Simulation summary

DFT (PBEsol) predicts that the (110) surface of Ni3AgAl4 (P4/mmm) (10.2 Å film) has a surface energy per unit area of 1.59 J/m^2.
r2SCAN meta-GGA gives the (100) surface of WTiO4 (P21212) (9.3 Å film) a surface energy per unit area of 1.24 J/m^2.
SevenNet-0 (machine-learned potential) gives the (10-10) surface of SrPtIn (P-62m) (13.1 Å film) a surface energy per unit area of 0.53 J/m^2.
DFT-LDA predicts that the (110) surface of TaNb2W3 (P4/mmm) (4.5 Å film) (remark: doubtful: it includes the strain energy of another functional's geometry) has a surface energy per unit area of 3.31 J/m^2.
HSE06 hybrid DFT predicts that the (10-10) surface of Y3PdAl5 (P-62m) (18.1 Å film) (remark: doubtful: it includes the strain energy of another functional's geometry) has a surface energy per unit area of 1.55 J/m^2.
MS-B86bl gives the (11-20) surface of Mo3Co2NiSi3 (P3m1) (7.6 Å film) (remark: doubtful: it includes the strain energy of another functional's geometry) a surface energy per unit area of 2.12 J/m^2.
PET-OMAD-S (machine-learned potential) predicts that the (110) surface of Ta5Rh (P4/mmm) (9.2 Å film) has a surface energy per unit area of 2.55 J/m^2.
HSE06 hybrid DFT predicts that the (100) surface of PdZn3 (I4/mmm) (7.5 Å film) (remark: doubtful: it includes the strain energy of another functional's geometry) has a surface energy per unit area of 1.21 J/m^2.
r2SCAN meta-GGA predicts that the (110) surface of In3Ga2Sn2 (C2/m) (9.1 Å film) (remark: doubtful: it includes the strain energy of another functional's geometry) has a surface energy per unit area of 0.34 J/m^2.
optPBE-vdW gives the (010) surface of Y2CrMoCSi2 (Cm) (9.3 Å film) (remark: doubtful: it includes the strain energy of another functional's geometry) a surface energy per unit area of 2.19 J/m^2.
r2SCAN+rVV10 predicts that the (11-20) surface of BaLaNO (R3m) (7.5 Å film) has a surface energy per unit area of 0.98 J/m^2.
r2SCAN meta-GGA predicts that the (100) surface of YCoRuGe2 (I-4m2) (10.1 Å film) (remark: doubtful: it includes the strain energy of another functional's geometry) has a surface energy per unit area of 2.01 J/m^2.
r2SCAN+rVV10 gives the (10-10) surface of Ca3NiIn3Ge2 (P-62m) (18.9 Å film) a surface energy per unit area of 1.14 J/m^2.
DFT (PBEsol) gives the (10-10) surface of LiYbCu2P2 (P-3m1) (10.2 Å film) a surface energy per unit area of 1.73 J/m^2.
SevenNet-0 (machine-learned potential) gives the (010) surface of Sn2BiSbSe5 (Cm) (8.8 Å film) a surface energy per unit area of 0.11 J/m^2.
r2SCAN meta-GGA gives the (10-10) surface of Ir5Co (P-62m) (4.0 Å film) (remark: not the ground state; doubtful: it includes the strain energy of another functional's geometry) a surface energy per unit area of 2.88 J/m^2.
DFT (PBEsol) predicts that the (010) surface of ScMoB2 (Amm2) (8.1 Å film) has a surface energy per unit area of 3.36 J/m^2.
HISS predicts that the (110) surface of Rh5CuAl4 (P4/mmm) (8.4 Å film) (remark: doubtful: it includes the strain energy of another functional's geometry) has a surface energy per unit area of 2.29 J/m^2.
r2SCAN+D3(BJ)-ATM gives the (110) surface of CdHg2Se2Te (Cmc21) (19.8 Å film) (remark: doubtful: it includes the strain energy of another functional's geometry) a surface energy per unit area of 0.28 J/m^2.
PET-OMAD-S (machine-learned potential) predicts that the (100) surface of CaPd2GeSi (I4mm) (8.4 Å film) has a surface energy per unit area of 1.10 J/m^2.
DFT-LDA gives the (110) surface of AgSnBi (I4mm) (11.9 Å film) (remark: doubtful: it includes the strain energy of another functional's geometry) a surface energy per unit area of 0.46 J/m^2.
EAM (force field) gives the (0001) surface of Ta2MoCo9 (P-3m1) (18.6 Å film) a surface energy per unit area of 2.17 J/m^2.
mBEEF gives the (010) surface of Sc6Ir5Pt (Cmmm) (13.3 Å film) (remark: doubtful: it includes the strain energy of another functional's geometry) a surface energy per unit area of 2.05 J/m^2.
rigid-ion Morse (force field) gives the (101) surface of Li2O (P42/mnm) (12.4 Å film) a surface energy per unit area of 0.74 J/m^2.